Calculated properties

rhombohedral FeTi2P3O12 (R-3c, #167) by r2SCAN -> E_f -2.59 eV per atom
monoclinic Sr2P2S6 (P21/c, #14) by r2SCAN -> E_f -1.33 eV per atom
RuSi0.733Al0.267 (Pm-3m, #221), statistically disordered mixed crystal by r2SCAN -> E_f -0.73 eV per atom
NiTi0.75Mn0.25O3 (R-3, #148), statistically disordered mixed crystal by r2SCAN+U -> E_f -2.27 eV per atom
Co1.5Rh0.5MnSn (Fm-3m, #225), statistically disordered mixed crystal by r2SCAN -> E_f -0.25 eV per atom
CuGa0.25B0.75Se2 (I-42d, #122), statistically disordered mixed crystal by r2SCAN -> E_f -0.26 eV per atom
Ti0.5Fe0.5B (Pnma, #62), statistically disordered mixed crystal by r2SCAN -> E_f -0.54 eV per atom
GaAlP2 (I-42d) by r2SCAN -> E_f -0.63 eV per atom
orthorhombic Ba2AsSe3Br (Pnma, #62) by r2SCAN+rVV10 -> E_f -1.69 eV per atom
trigonal KPaAs2O8 (P-3m1, #164) by r2SCAN -> E_f -2.19 eV per atom
MgSiP0.233As1.767 (I-42d, #122), statistically disordered mixed crystal by r2SCAN -> E_f -0.43 eV per atom
Ba2BiInS5 (Cmc21) by r2SCAN+rVV10 -> E_f -1.52 eV per atom
Cu2MgSiSe2S2 (Pmn21, #31), statistically disordered mixed crystal by r2SCAN -> E_f -0.74 eV per atom
Gd0.25Y1.75Ti2O7 (Fd-3m), random alloy by r2SCAN -> E_f -3.64 eV per atom
Bi0.25Eu0.75VO4 (I41/amd), random alloy by r2SCAN -> E_f -2.76 eV per atom
orthorhombic TlRb3O2 (Pmmn, #59) by r2SCAN+rVV10 -> E_f -1.14 eV per atom